First-principles data

Within HISS, interstitial H atom in the vicinity of the a-La₂O₃/a-HfO₂ interface (0.1 Å into the amorphous La2O3 from interface 1, bonded to 1 O at charge +1, bonded to 1 Hf + 2 La at charge -1) (remark: one site in one model; a metastable level in HSE06; the H stays a proton, with its electrons on the stack's own atoms; the same calculation in HSE06 missed its lab check) is found to have a thermodynamic transition level ε(+1/0) relative to the valence band maximum of amorphous La₂O₃ of 4.78 eV and a thermodynamic transition level ε(0/-1) relative to the valence band maximum of amorphous La₂O₃ of 2.40 eV. Within hybrid DFT (HSE06), interstitial O near the interface of amorphous La2O3 on amorphous SiO2 (2.0 Å into the amorphous SiO2 from interface 1, bonded to 1 La + 1 O + 1 Si at charge 0, bonded to 2 Si at charge -2) (remark: one site in one model; a metastable level; the defect moves or rebonds away from this site; not converged with the cell's size; its depth differs with its charge; this method missed its lab check) is found to have a thermodynamic transition level ε(0/-1) relative to the valence band maximum of amorphous La₂O₃ of 1.86 eV, a depth of the (0/-1) defect level below the conduction band edge of amorphous La₂O₃ of 2.87 eV, a thermodynamic transition level ε(0/-1) relative to the valence band maximum of amorphous SiO₂ of 3.89 eV and a depth of the (0/-1) defect level below the conduction band edge of amorphous SiO₂ of 3.59 eV.